Simulation summary

Crystal; Space group; System; Functional; Effective volume of one added lithium atom [Å^3]; net spin moment change of the simulation cell after inserting one lithium atom [Bohr magnetons]
Bi1 In3 Te4; I4/mmm; Li at an interstitial site (Li_i); r2SCAN+rVV10; 25.9; 0.00